diamond cubic elemental silicon, substitutional aluminum complexed with substitutional selenium, charge 0, spin 1/2, about C3v symmetry, nucleus: Se with 3 Si at 2.50 to 2.51 Å and 1 Al at 2.55 Å, part of the defect, 2.5 Å from the atom with the most spin; HSE06 (remark: probably depends on the cell's size; the isotropic part lacks core polarization; in a test radical the isotropic part was over 25% off the all-electron value); principal ⁷⁷Se hyperfine value (smallest in size) 1353 MHz; principal ⁷⁷Se hyperfine value (middle in size) 1353 MHz; principal ⁷⁷Se hyperfine value (largest in size) 1404 MHz
reaction NH* → H* + N* on Al/Ni-terminated NiAl(110) precovered with 7.5 Al(CH3) per nm², lateral cell area: 0.94 nm²; harmonic transition-state theory on optB88-vdW//rev-vdW-DF2 (remark: the same calculation in rev-vdW-DF2 missed its lab check on clean surfaces' barriers; an adsorbed state may be short-lived; the barrier may be too high, as the path starts above the reactants' lowest state; the surface itself rearranges; the layer rearranges into a higher form than its reference, and a lower one may exist); log10 of the forward rate constant in s⁻¹ (200 °C) -14.9; log10 of the forward rate constant in s⁻¹ (300 °C) -9.9; log10 of the forward rate constant in s⁻¹ (400 °C) -6.4
gas-phase reaction between Al(CH3)2Cl and NH2 yielding Al(CH2)(CH3)Cl and NH3 by abstraction; transition-state theory with Eckart tunneling on PBE0-D3(BJ)//ωB97X-D3(BJ) (remark: overstated, as the saddle lies below the reactants); log10 of the rate constant in cm³ molecule⁻¹ s⁻¹ (100 °C, high-pressure limit) -9.2; log10 of the rate constant in cm³ molecule⁻¹ s⁻¹ (200 °C, high-pressure limit) -9.4; log10 of the rate constant in cm³ molecule⁻¹ s⁻¹ (300 °C, high-pressure limit) -9.7; log10 of the rate constant in cm³ molecule⁻¹ s⁻¹ (400 °C, high-pressure limit) -10.1
rutile TiO2 with 4 P_Ti + 1 V_Ti per 12 f.u., energetically most favorable arrangement found, stress-free (C2), referred to the ideal rutile cell with a ≤ b; PBEsol (remark: not checked against measurements; the rutile cell is partly reconstructed; undoped rutile TiO2 comes out much too soft; includes local shifts around the defects); mean polar displacement of Ti along a 0.290 Å; mean polar displacement of Ti along b 0.029 Å; mean polar displacement of Ti along c 0.239 Å; ionic polarization from formal charges 39.1 μC/cm²
amorphous In-Ga-Zn oxide (In:Ga:Zn = 3:1:1), O atom (neighbours In at 2.01 Å (which has 4 O), In at 2.14 Å (5 O), In at 2.24 Å (6 O); 2.52 Å from the defect) at an O vacancy (charge 0; the missing O was bonded to 2 In and 1 Ga; nearest metals In at 1.6 Å, Ga at 1.7 Å, In at 2.2 Å, In at 3.1 Å and Zn at 3.5 Å); HSE06 on r²SCAN geometries (remark: such values missed their lab check; a learned potential made the glass; the sign means little, as η is near 1); quadrupole coupling C_Q of ¹⁷O 3.28 MHz; field-gradient asymmetry η 0.98
bilayer of α-In2Se3-type Ga2Te3 (fourfold side down) on α-In2Se3-type Ga2Te3 (fourfold side up) in AcBbA CbBaC stacking, sites labeled bottom to top, uppercase for anions and lowercase for cations; HSE06 on r²SCAN+rVV10 geometries (remark: not checked against measurements; a layer's own planes slip at some shifts, so it may keep its form only by symmetry); calculated band gap 0.66 eV
gaseous NCl3, name: nitrogen trichloride; binary-encounter-Bethe (BEB) theory on G0W0 levels//ωB97X-D3(BJ) (remark: not checked against measurements); total electron-impact ionization cross section at 100 eV 11.4 Å²; total electron-impact ionization cross section at 200 eV 8.94 Å²; total electron-impact ionization cross section at 500 eV 5.17 Å²; total electron-impact ionization cross section at 1000 eV 3.11 Å²
monoclinic HfO2 (P21/c), Ba on Hf's site next to W on Hf's site, charge -2, spin 1, about C1 symmetry, nucleus: Hf with 7 O at 2.05 to 2.25 Å, 3.46 Å from the atom with the most spin; DD-PBE0 on HSE06 geometries (remark: hardly checked against measurements for such a metal; the isotropic part lacks core polarization); isotropic ¹⁷⁷Hf hyperfine coupling a 5.28 MHz; axial ¹⁷⁷Hf hyperfine coupling b (A∥ = a + 2b) 0.21 MHz